DFT results

Q: What does r2SCAN ΔSCF on r2SCAN+rVV10 geometries give for an N atom (bonded to N and O) of intact adsorbed N2O on HfO2(001) (monoclinic, clean surface) (coverage 0.95 per nm²) (remark: not checked against measurements; the surface is metastable, as it has a lower form; less sure, as electrons probably drifted into a level that the hole pulls down)?
A: The core-level N 1s binding-energy shift (relative to N bonded to N and O in gaseous N2O) is -5.52 eV and the final-state (screening) part of the N 1s shift (relative to N bonded to N and O in gaseous N2O) is -3.12 eV.

Q: What does PBEsol ΔSCF on r2SCAN geometries give for the Sc_Al-Ga_Al complex in wurtzite AlN (charge 0, atom: N with 2 Al at 1.87 Å, 1 Ga at 1.93 Å and 1 Sc at 2.07 Å, 1.9 Å from the defect) (remark: such values missed their lab check)?
A: The N 1s core-level shift relative to the perfect crystal is -0.17 eV.

Task: estimate the r2SCAN ΔSCF on r2SCAN+rVV10 geometries result for an N atom (in C5H13InNO; bonded to 3 C) of the adsorbed product of the step O-InMe(dmp)* + H2O → O-In(OH)(dmp)* + CH4 (earlier: InMe2(dmp) binds at O-H and loses Me as CH4; dmp = 3-dimethylaminopropyl) on hydroxylated wz-ZnO(0001) (5.6 μ-OH nm⁻²) (coverage 0.92 per nm²) (remark: not checked against measurements; the slab has an unscreened polarization field; the product may have lower forms).
Answer: core-level N 1s binding-energy shift (relative to N bonded to 3 C and In in gaseous InMe2(dmp)) -2.33 eV, initial-state part of the N 1s shift (relative to N bonded to 3 C and In in gaseous InMe2(dmp)) -1.41 eV and final-state (screening) part of the N 1s shift (relative to N bonded to 3 C and In in gaseous InMe2(dmp)) -0.92 eV

Task: estimate the HSE06 ΔSCF result for an N atom (bonded to 4 Ga at 1.94 to 1.98 Å; 5.1 Å from the defect's centre; 1.6 Å into the GaN from the interface at the Ga face (0001) of GaN) at an N vacancy (charge +1; 3.5 Å into the Al0.25Ga0.75N from the interface at the Ga face (0001) of GaN) in a stack of Al0.25Ga0.75N/GaN(0001) with the Al0.25Ga0.75N coherently strained to the substrate (remark: atoms' shifts narrowly missed their lab check; one small model of the interface; the alloy is an ordered stand-in).
Answer: N 1s XPS chemical shift relative to the average binding energy inside defect-free GaN 0.38 eV

Q: What does HSE06 ΔSCF on r2SCAN geometries give for the H_i-Mg_B complex in BN [F-43m, #216] (charge 0, atom: N with 3 B at 1.50 to 1.51 Å and 1 Mg at 1.82 Å, 1.8 Å from the defect) (remark: such values missed their lab check)?
A: The N 1s core-level shift relative to the perfect crystal is -1.44 eV.

Task: estimate the PBEsol ΔSCF on r2SCAN+rVV10 geometries result for an N atom (in C12H31MoN4; bonded to C and Mo; one of 2 alike) of reacted Mo(NtBu)2(NMe2)2 (turned into C12H31MoN4 (with H from the slab, on O)) on amorphous Al2O3 with 7.2 OH groups/nm² (coverage 0.45 per nm²) (remark: not checked against measurements; one small patch, and a learned potential made the glass; the surface is metastable, as it has a lower form; other products may be lower).
Answer: core-level N 1s binding-energy shift (relative to N bonded to C and Mo in gaseous Mo(NtBu)2(NMe2)2) 0.60 eV

Task: estimate the PBEsol ΔSCF on r2SCAN+rVV10 geometries result for an N atom (bonded to 2 C and Mo) of intact adsorbed Mo(NtBu)2(NMe2)2 on bare Ru(0001) slab (coverage 0.63 per nm²) (remark: not checked against measurements; partly dissociated, with a bond stretched by over 18%).
Answer: core-level N 1s binding-energy shift (relative to N bonded to 2 C and Mo in gaseous Mo(NtBu)2(NMe2)2, after adding the adsorbate-free surface's work function) -0.12 eV

Q: What does r2SCAN ΔSCF on HSE06 geometries give for an N atom (bonded to 2 Si at 1.66 to 1.67 Å with an angle of 128°; 2.5 Å from the defect's centre; 0.3 Å into the amorphous Si3N4 from the interface) at interstitial H (charge -1; 0.8 Å into the Si from the interface) in a stack of Si3N4 layer on the (001) surface of silicon (remark: atoms' shifts narrowly missed their lab check; one small model of the interface)?
A: The N 1s binding energy shift with respect to the same atom without the defect is -2.14 eV.

Task: estimate the r2SCAN ΔSCF on r2SCAN+rVV10 geometries result for an N atom (bonded to 2 C and Hf, and to Ga of the surface; N-C 1.47 to 1.48 Å, N-Hf 2.51 Å, N-surface Ga 1.94 Å; one of 2 alike) of intact adsorbed HfCp(NMe2)3 on bare β-Ga2O3(010) (coverage 0.73 per nm²) (remark: not checked against measurements; the surface is metastable, as it has a lower form; partly dissociated, with a bond stretched by over 18%; a bond of the surface opens).
Answer: N 1s CLS referenced to N bonded to 2 C and Hf in free CpHf(NMe2)3, average of 3 like atoms 1.53 eV, ΔE_IS(N 1s) relative to N bonded to 2 C and Hf in gaseous HfCp(NMe2)3, averaged over 3 such atoms 2.56 eV and final-state (screening) part of the N 1s shift relative to N bonded to 2 C and Hf in gaseous HfCp(NMe2)3, a mean over 3 such atoms -1.03 eV

Task: estimate the HSE06 ΔSCF result for an N atom (bonded to 4 Ga at 1.90 to 2.00 Å; 2.5 Å from the defect's centre; 1.6 Å into the GaN from the interface at the Ga face (0001) of GaN) at interstitial H (charge -1; 0.1 Å into the amorphous Al2O3 from the interface at the Ga face (0001) of GaN) in a stack of GaN(0001) with an overlayer of Al2O3 (remark: atoms' shifts narrowly missed their lab check; one small model of the interface; the glass has partly ordered).
Answer: N 1s XPS chemical shift relative to the average binding energy inside defect-free GaN -0.95 eV

Task: estimate the PBEsol ΔSCF on r2SCAN geometries result for an Os_Ga center in wurtzite GaN (charge +1, atom: N with 1 Os at 1.96 Å and 3 Ga at 1.98 to 1.99 Å, 2.0 Å from the defect) (remark: such values missed their lab check).
Answer: N 1s core-level shift relative to the perfect crystal 0.90 eV